DFT results

| Compound | Case | Functional | Remark | Result |
|---|---|---|---|---|
| gaseous CuCl(N2) | name: chloro(dinitrogen)copper | PBE0-D3(BJ)//ωB97X-D3(BJ) | not checked against measurements | vertical ionization energy 9.83 eV; adiabatic ionisation energy 9.80 eV; vertical EA 0.24 eV; adiabatic electron affinity Eea 0.63 eV; VDE of the anion 1.28 eV |
| gaseous Mg(OAc)2 | name: bis(acetato)magnesium | ωB97M-V//ωB97X-D3(BJ) | not checked against measurements | vertical ionization energy 11.03 eV; AIE (cation rearranges) 9.94 eV |
| gaseous SiFClI2 | name: chlorofluorodiiodosilane | B2GP-PLYP-D3(BJ)//ωB97X-D3(BJ) | - | vertical ionization energy 9.74 eV; adiabatic ionisation energy 9.53 eV |
| gaseous AlBr3(SMe2) | name: tribromo(dimethyl sulfide)aluminium | CCSD(T)//ωB97X-D3(BJ) | not checked against measurements | vertical ionization energy 10.11 eV; adiabatic ionisation energy 9.51 eV; adiabatic electron affinity (AEA) with the anion as a loose complex of fragments 1.27 eV; vertical detachment energy of the anion (weakly bound fragments) 5.00 eV |
| gaseous W(NtBu)2 | name: bis(tert-butylimido)tungsten | ωB97M-V//ωB97X-D3(BJ) | not checked against measurements; spin-contaminated | vertical ionization energy 6.77 eV; adiabatic ionisation energy 6.71 eV; vertical EA 1.09 eV; adiabatic electron affinity Eea 1.32 eV; VDE of the anion 1.56 eV |
| gaseous GaH3(AsH3) | name: (arsine)trihydridogallium | CCSD(T)//ωB97X-D3(BJ) | not checked against measurements | vertical ionization energy 10.33 eV; adiabatic ionisation energy 9.23 eV; adiabatic electron affinity (AEA) with the anion as a loose complex of fragments 0.48 eV; vertical detachment energy of the anion (weakly bound fragments) 2.46 eV |
| gaseous RuCpMe(CO) | name: carbonyl(cyclopentadienyl)(methyl)ruthenium | PBE0-D3(BJ)//ωB97X-D3(BJ) | not checked against measurements | vertical ionization energy 7.56 eV; adiabatic ionisation energy 7.17 eV; vertical EA 0.86 eV; adiabatic electron affinity Eea 1.33 eV; VDE of the anion 1.71 eV |
| gaseous RuCl2 | name: ruthenium dichloride | ωB97M-V//ωB97X-D3(BJ) | not checked against measurements | vertical ionization energy 10.28 eV; adiabatic ionisation energy 9.78 eV; vertical EA 2.65 eV; adiabatic electron affinity Eea 2.74 eV; VDE of the anion 2.80 eV |
| gaseous TiCp(NH2) | name: amido(cyclopentadienyl)titanium | B2GP-PLYP-D3(BJ)//ωB97X-D3(BJ) | not checked against measurements | vertical ionization energy 6.05 eV; adiabatic ionisation energy 5.98 eV |
| gaseous Zn(iBu) | name: isobutylzinc | PBE0-D3(BJ)//ωB97X-D3(BJ) | not checked against measurements | vertical ionization energy 6.89 eV; adiabatic ionisation energy 6.73 eV; vertical EA 0.59 eV; adiabatic electron affinity Eea 0.71 eV; VDE of the anion 0.78 eV |
| gaseous AlCl3(NMe3) | name: trichloro(trimethylamine)aluminium | PBE0-D3(BJ)//ωB97X-D3(BJ) | not checked against measurements | vertical ionization energy 10.25 eV; IE_ad (cation made up of loosely associated fragments) 9.13 eV; adiabatic electron affinity (AEA) with the anion as a loose complex of fragments 0.26 eV; vertical detachment energy of the anion (weakly bound fragments) 3.79 eV |
| gaseous BMe(OH) | name: hydroxo(methyl)boron | B2GP-PLYP-D3(BJ)//ωB97X-D3(BJ) | not checked against measurements | vertical ionization energy 7.70 eV; adiabatic ionisation energy 6.14 eV; adiabatic electron affinity Eea 0.06 eV; VDE of the anion 0.30 eV |